{"formula": "sapphire (aluminum oxide)", "case": "substitutional N on the O site, overall spin moment 1 μB when the defect charge is 0, 0 μB when it is -1", "xc": "DFT (r2SCAN)", "remark": "this method missed its lab check", "trap level E_t − E_v (0/−) [eV]": 2.22, "trap depth E_c − E_t (0/−) [eV]": 4.94}
{"formula": "cubic CaF2 (calcium fluoride)", "sg": "Fm-3m, #225", "case": "substitutional La on the Ca site next to substitutional La on the Ca site, minimum-energy configuration at every charge state", "xc": "DD-r²SCAN", "remark": "the pair may not be bound; not checked against measurements", "trap level E_t − E_v (2+/+) [eV]": 9.98, "d(E_T − E_V)/dp, +2/+1 level [meV/GPa]": -14, "pressure coefficient of E_C − ε(+2/+1) [meV/GPa]": 84}
{"formula": "HfZrO4", "sg": "Pc", "case": "C on O's site next to Y on Hf's site, an ordered alloy, in its lowest form at each charge", "xc": "hybrid DFT (HSE06)", "remark": "the pair may not be bound; its two charges lie on unlike sites or axes; not checked against measurements", "trap level E_t − E_v (−/2−) [eV]": 3.47, "d(E_T − E_V)/dp, -1/-2 level [meV/GPa]": 18, "pressure coefficient of E_C − ε(-1/-2) [meV/GPa]": -8}
{"formula": "F on As's site in free-standing monolayer arsenene (buckled honeycomb)", "xc": "r²SCAN+rVV10 + spin-orbit coupling", "remark": "depends on the cell's size; the same atoms are lower as another defect; such values missed their lab check", "trap level E_t − E_v (+/0) [eV]": -0.38, "trap depth E_c − E_t (+/0) [eV]": 2.18, "vacuum-aligned ε(+1/0) [eV]": -5.93}